Calculated properties

Q: What does DFT-PBE give for the (11-20) surface of Cd3S2Te (P-3m1) (4.0 Å film)?
A: The E_surf is 0.08 J/m².

Task: estimate the DFT-PBEsol result for the (11-20) surface of ZrMoN2 (P-6m2) (8.9 Å film).
Answer: DOS within ~0.2 eV of EF 0.662 states/eV per atom

Task: estimate the DFT (LDA) result for a neutral vacancy on the In sublattice (site 4 of 5) in In5PAs4 (Cm, no. 8) (30-atom supercell, referenced to the pure elements) (remark: doubtful: it includes the strain energy of another functional's geometry).
Answer: defect formation enthalpy ΔHf 3.74 eV

Task: estimate the DFT-PBEsol result for the (100) face of BiCuOTe (P4/nmm, no. 129) (slab thickness = 8.0 Å).
Answer: average nearest-neighbor distance ⟨dNN⟩ 2.325 Å, height difference between the highest and lowest nuclei in the film 6.149 Å and shortest interatomic contact 2.112 Å

Task: estimate the rev-vdW-DF2 result for Br substituting for Te (next to 3 W) in WMoTe4 (P-6m2) (under +1% of biaxial strain in the (0001) plane, 1 in 16).
Answer: substitution energy 0.20 eV

Task: estimate the LAK result for Nb substituting for Mo in a sheet of Mo2ZrO8 (Nb doping level: 25%) (remark: doubtful).
Answer: conduction band minimum below the vacuum level 7.52 eV

Q: What does DFT (LDA) give for the (001) face of NbTa2Ge6 (C222, no. 21) (slab thickness = 13.6 Å) (remark: doubtful: it includes the strain energy of another functional's geometry)?
A: The E_surf is 2.19 J/m².

Q: What does DFT-PBEsol give for Lu2AlGaO6 (R3)?
A: The me* is 0.39 m0.

Q: What does DFT-PBEsol give for Al4SiO8 (C2/m, no. 12)?
A: The lattice parameter a is 11.78 Å, the unit-cell parameter b is 2.865 Å, the cell parameter along the c axis is 9.053 Å, the mass per unit volume is 3.518 g/cm3, the average nearest-neighbor distance ⟨dNN⟩ is 1.770 Å and the lattice parameter β (conventional cell) is 125.4 degrees.
In the lab, Al4SiO8 (mullite, Pbam) shows a density of 3.096 g/cm³ (single crystal, 298 K).

Q: What does DFT-PBEsol give for Pb substituting for Sc in Sc2Ti2O7 (C2/m) (25% Pb)?
A: The lattice parameter a is 6.462 Å, the unit-cell parameter b is 8.976 Å, the cell parameter along the c axis is 5.194 Å, the average nearest-neighbor distance at the 6-coordinate dopant site is 2.299 Å and the ΔV/V (per-atom volumes) is 4.013 %.

Task: estimate the PET-OMAD-S (machine-learned potential) result for TaTe2 (P63mc, no. 186) (remark: doubtful: it includes the strain energy of another functional's geometry).
Answer: heat of formation -0.36 eV per atom

Task: estimate the DFT-PBEsol result for a neutral vacancy on the Te sublattice (next to 3 Pd) in PtPdTe2Se2 (P3m1, no. 156) (supercell of 24 atoms).
Answer: DOS within ~0.4 eV of EF 0.418 states/eV per atom

Q: What does DFT-PBEsol give for a neutral vanadium-on-Ti antisite defect in VTiO4 (P1, no. 1) (36-atom supercell, referenced to the pure elements)?
A: The defect formation enthalpy ΔHf is 1.93 eV.

Q: What does DFT-PBE give for the (010) surface of MoMn (Cmmm) (6.4 Å film) (remark: doubtful: it includes the strain energy of another functional's geometry)?
A: The E_surf is 2.75 J/m².

Task: estimate the DFT-PBE result for AlBP2 (P-4m2) (remark: doubtful).
Answer: εs 11.1

Q: What does DFT (LDA) give for a sheet of InGaSe2 (P63mc) (1 layer) (remark: doubtful)?
A: The VBM depth below vacuum is 6.27 eV.